Simulation summary

PET-OMat-S (machine-learned potential) run on intermetallic CrAg₂ in I4/mmm finished: volume = 17 Å³/atom
GGA-PBEsol run on VPd6In in P4/mmm, at 2.5 GPa finished: density of states within about 0.2 eV of the Fermi level = 0.548 states/eV per atom, spin polarisation near the Fermi level = 22.66 %, largest spin moment on one atom = 0.170 μB
GGA-PBEsol run on intermetallic CoNiCu₃ in Cm finished: volume = 11 Å³/atom
LDA run on Sr2IrBiO6 in P-1 (remark: not the ground state; doubtful: it includes the strain energy of another functional's geometry) finished: formation energy = -2.1 eV/atom